formula, space group, system, theory, remark, result
YScInN3, Imm2, +5.4% shear strain between [001] and [100], LDA, -, harmonic average of the effective mass of holes over crystal directions 0.619 m0
ordered ZnTe0.25S0.25Se0.5, Pm, -, AM05, -, harmonic average of the effective mass of holes over crystal directions 0.258 m0
Ba2ZrTiO6, P4/mmm, +3% biaxial strain in the (100) plane, PBE, doubtful, harmonic average of the effective mass of holes over crystal directions 1.310 m0; strain energy 22.94 meV per atom
ordered W0.5Mo0.5S2, Cm, -3.6% biaxial strain in the (100) plane, GLLB-SC, -, harmonic average of the effective mass of holes over crystal directions 0.945 m0